DFT results

methylated a-SiO2 (SiOCH model) with 2.8 Si-CH3 and 1.4 OH per nm², tricarbonyl(trimethylenemethane)ruthenium adsorbed on a full inhibitor layer of butyltrihydroxysilane (bound by Si(nBu)(OH)3 → SiC4H11O3* + H*; 2.8 per nm²), less one molecule per cell,, 1.45 nm² supercell; transition-state theory on HSE06-D3(BJ)//r2SCAN+rVV10 (remark: not checked against measurements; one patch of a glass that a learned potential made; the slab may have a lower form; with estimated vibrations); Arrhenius activation energy for molecular desorption (250 °C): 0.70 eV; decadic logarithm of the molecular desorption rate constant in s⁻¹ at 150 °C: 9.2; decadic logarithm of the molecular desorption rate constant in s⁻¹ at 250 °C: 10.8; decadic logarithm of the molecular desorption rate constant in s⁻¹ at 350 °C: 11.9
Si(111), with one CH3 on each top Si atom, B atom (in BF2; bonded to 2 F, and to C of the surface) of reacted BF3 (split into CH3BF2 (with CH3 from the slab, with no bond to the surface) and F (on Si)), coverage 0.87 per nm²; r2SCAN ΔSCF on r2SCAN+rVV10 geometries (remark: not checked against measurements; other products may be lower; less sure, as electrons probably drifted into a level that the hole pulls down); B 1s CLS relative to B coordinated to 3 F in an isolated BF3 molecule: -4.52 eV; final-state contribution to the B 1s core-level shift relative to B bonded to 3 F in gas-phase BF3: -2.21 eV
the gas-phase dissociative electron attachment e⁻ + MoCpMe(CO) → MoCp(CO) + CH3⁻; ωB97M-V//ωB97X-D3(BJ) (remark: not checked against measurements; a ground state's spin is unsure); thermodynamic threshold energy at 0 K: 2.42 eV
an isolated pair of neutral Rb and Pb atoms, lowest electronic state found, classical scattering by the repulsive part of the potential, by centre-of-mass energy; scalar-relativistic r2SCAN (remark: not checked against measurements); σMT(E = 100 eV): 5.75 Å²; σMT(E = 300 eV): 3.58 Å²; σMT(E = 1000 eV): 2.02 Å²; σMT(E = 3000 eV): 1.10 Å²
the reaction MoF5* + B* → MoF4* + BF* on Mo(110); r2SCAN+rVV10//rev-vdW-DF2 (remark: the same calculation in rev-vdW-DF2 missed its lab check; a lower path, on which other bonds change too, may exist); activation energy relative to the separately adsorbed reactants: 1.26 eV
manganese substituted for copper at the (112)[1-10] symmetrical tilt grain boundary in theta-CuAl2, solute on the Cu site 1.5 Å away from the interface plane, boundary area of 0.83 nm² per solute atom; r2SCAN (remark: not checked against measurements); E_seg vs. substitutional solute in bulk CuAl2 (E_seg < 0: segregation favored): -0.23 eV
amorphous In-Ga-Zn-O (In:Ga:Zn = 2:2:1), O atom (bonded to 3 In at 2.06 to 2.10 Å), quenched, defect-free, sample ID 2; r2SCAN with semicore states (remark: such values missed their lab check; a learned potential made the glass); ¹⁷O quadrupolar coupling constant C_Q: 5.34 MHz
amorphous phase of InGaZnO4 (270 K/ps quench), O atom (bonded to 2 In and 2 Zn; 2.84 Å from the defect) at an O vacancy holding two H (charge +2; as one H on metal and a hydroxyl; the missing O was bonded to 1 In, 1 Ga and 2 Zn; nearest metals Ga at 1.8 Å, In at 2.1 Å, Zn at 2.4 Å, Zn at 2.5 Å and In at 3.5 Å); r2SCAN (remark: not checked against measurements; a learned potential made the glass; without the cell's charged background, about 0.2 eV higher per unit of positive charge; with the core hole its sign may differ); O 1s BE shift (initial state only) vs. mean O BE of the defect-free film: 0.11 eV; initial-state O 1s core-level shift (CLS) from the same atom's binding energy in the pristine structure: 0.49 eV
Ca-doped wurtzite Al0.67Sc0.33N with 6.25% cation substitution and compensating N vacancies on 2.08% of N sites, zero stress, single Al29Sc16Ca3N47 SQS, homogeneous polarization switching via the nonpolar h-BN-like phase; HSE06 on r2SCAN+rVV10 geometries; computed electronic band gap (at the transition state): 1.93 eV
clean C54-TiSi2(001), reaction Mo(cht)(CO)3 → C10H7MoO3* + H* (by C-H scission; Mo(cht)(CO)3 = tricarbonyl(cycloheptatriene)molybdenum), 1.57 nm² supercell; rev-vdW-DF2//r2SCAN+rVV10 (remark: r2SCAN+rVV10 missed its lab check on barriers; a lower path may exist; a lower, reacted state exists; includes a rearrangement of the surface; other bonds change too; the adsorbed molecule has a nearly broken bond; the slab has a lower form); activation energy Ea referenced to the adsorbed state: 1.09 eV
surface-hydroxylated (0001) α-Al2O3 (areal density of bridging OH = 15.3 nm⁻²), Al atom (bonded to H and 2 C, and to O of the surface) of intact adsorbed AlHMe2, 0.73 nm⁻² coverage; r2SCAN on r2SCAN+rVV10 geometries; Q_Bader of Al (ground state): 2.31 e; Bader atomic charge q(Al) in the core-hole final state, hole charge counted: 2.39 e; change in adsorbate Bader electron population from the ground state to the core-hole state (overestimates electron transfer): 0.19
bare Cu(111) substrate, ordered monolayer of the phosphonic acid C18H39O3P (R-PO(OH)2 → RPO3H* + ½ H2, R = octadecyl); r2SCAN+rVV10 on rev-vdW-DF2 geometries (remark: this kind of calculation missed its lab check); optimal packing density among 3.64, 4.55 and 5.21 (lowest energy per molecule): 5.21 molecules/nm²
bare (001)-oriented monoclinic WO3 surface, ordered monolayer of the phosphonic acid C18H39O3P (R-PO(OH)2 → RPO3H* + H*, R = octadecyl, H* on a surface anion), 3.69 molecules/nm², 2 per cell; r2SCAN+rVV10 on rev-vdW-DF2 geometries (remark: this kind of calculation missed its lab check; such changes were mostly too negative; protons moved, so the layer isn't quite the equation's product); vacuum level shift ΔE_vac on coating, excluding band bending: -2.02 eV
polar orthorhombic (Pca21) ZrO2 with In on 6.25% of the cation sites and Ta on 6.25% of the cation sites, stress-free, one quasi-random Zr28In2Ta2O64 cell; LDA (remark: not checked against measurements); mean high-frequency relative permittivity: 5.52
dissociative electron attachment to gas-phase SiOCl2 yielding SiCl2⁻ + O; CCSD(T)//ωB97X-D3(BJ) (remark: not checked against measurements); thermodynamic threshold energy at 0 K: 4.30 eV
amorphous In-Ga-Zn-O (In:Ga:Zn = 3:1:2), O atom (bonded to 4 In; 2.96 Å from the defect) at an O vacancy holding one H (charge -1; as H on metal; the missing O was bonded to 3 In and 1 Zn; nearest metals In at 1.7 Å, In at 2.1 Å, In at 2.5 Å, In at 2.7 Å and Zn at 3.7 Å); r2SCAN (remark: not checked against measurements; a learned potential made the glass; it may ionize in a larger cell; metals trap two of the electrons, and in HSE06 such forms are almost never as stable as charge +1; without the cell's charged background, about 0.2 eV higher per unit of positive charge; with the core hole its sign may differ); O 1s BE shift (initial state only) vs. mean O BE of the defect-free film: -0.14 eV; initial-state O 1s core-level shift (CLS) from the same atom's binding energy in the pristine structure: 0.10 eV
Ag-Sc-Al compound Ag2ScAl in Fm-3m, r2SCAN-relaxed structure; PBEsol + Boltzmann transport with a constant mean free path (remark: not checked against measurements); transverse orbital magnetoresistance Δρ/ρ at Bλ = 100 T nm (averaged over three axes): 0.84 %; transverse orbital magnetoresistance Δρ/ρ at Bλ = 1000 T nm (averaged over three axes): 43 %; orbital magnetoresistance with field parallel to current (average of three axes, B times mean free path = 100 T nm): 0.32 %; orbital magnetoresistance with field parallel to current (average of three axes, B times mean free path = 1000 T nm): 6.1 %
the gas-phase reaction SiMe3(OiPr) → SiMe3 + OiPr; a collision-limit estimate on CCSD(T)//PBE0-D3(BJ) (remark: not checked against measurements); upper bound on log10(k∞/s⁻¹) at 200 °C: -35.9; upper bound on log10(k∞/s⁻¹) at 300 °C: -26.2; upper bound on log10(k∞/s⁻¹) at 400 °C: -19.4
pair of neutral Be and Cr atoms in vacuum, lowest-energy state found, ratio of the interatomic potential to the unscreened nuclear repulsion; scalar-relativistic r2SCAN (remark: not checked against measurements); interatomic screening function at 0.07 Å separation: 0.610; interatomic screening function at 0.1 Å separation: 0.513; interatomic screening function at 0.125 Å separation: 0.451; interatomic screening function at 0.15 Å separation: 0.400; interatomic screening function at 0.2 Å separation: 0.315; interatomic screening function at 0.25 Å separation: 0.247
CaF2 in Fm-3m, interstitial H; r2SCAN; hydrogen Bader net charge at a total defect charge of +1: 0.71 e; hydrogen Bader net charge at a total defect charge of -1: -0.69 e
gas-phase reaction Ir(iPr-amd)3 + H2O → Ir(OH)(iPr-amd)2 + HiPr-amd, iPr-amd: N,N'-diisopropylacetamidinato; transition-state theory on ωB97M(2)//PBE0-D3(BJ) (remark: not checked against measurements; the saddle lies below the separated products; the barrier from the reactants' complex may be much higher); log10 of the pseudo-first-order rate constant in s⁻¹ at 100 Pa of co-reactant and 200 °C: -8.4; log10 of the pseudo-first-order rate constant in s⁻¹ at 100 Pa of co-reactant and 300 °C: -6.6; log10 of the pseudo-first-order rate constant in s⁻¹ at 100 Pa of co-reactant and 400 °C: -5.2
a-TiO2 slab with 4.1 surface OH per nm², reaction Ru(tmm)(CO)3 → Ru(tmm)(CO)2* + CO (Ru(tmm)(CO)3 = tricarbonyl(trimethylenemethane)ruthenium) at a full inhibitor layer of (dimethylamino)trimethylsilane (bound by SiMe3(NMe2) + H* → SiC3H9* + C2H7N; 3.4 per nm²), less one molecule per cell,, A = 1.46 nm², P = 10 Pa; transition-state theory on optB88-vdW//r2SCAN+rVV10 (remark: not checked against measurements; one patch of a glass that a learned potential made; with estimated vibrations); log10 of the net turnover frequency in s⁻¹ at 150 °C, neglecting competing reactions: -11.8; log10 of the net turnover frequency in s⁻¹ at 250 °C, neglecting competing reactions: -9.7; log10 of the net turnover frequency in s⁻¹ at 350 °C, neglecting competing reactions: -8.3
a regular Si-Si bond with added N near the interface of nitrided SiO2 on Si(001), 1.2 Å into the Si from interface 1; HSE06 (remark: one site in one model; shallow levels aren't counted); stable defect charge at EF − EV = 0, with EV that of Si: 0.00 e; q at EF = E_CBM of Si: -1 e
monoclinic HfO2 in P2_1/c, point defect B_i, charge -1, C1 symmetry, local vibrational mode: the only one, mainly a stretch of O-B; r2SCAN (remark: its lab check passed, but had no case like this); wave number within the harmonic approximation: 1082 cm-1; harmonic wavenumber ν̃ after ¹¹B → ¹⁰B isotope substitution of the defect boron atom: 1115 cm-1; harmonic vibrational frequency with ¹⁸O substituted for ¹⁶O at an O site 1.40 Å from the defect B atom: 1060 cm-1